Calculated properties

compound; symmetry; theory; remark; alloy formation enthalpy from the Pm parent compounds Ni4GeSi3 and Co4GeSi3 [meV per atom]
CoNi3GeSi3; Pm; GGA-PBEsol; doubtful: the cell and its end members may not have kept one structure; -14.7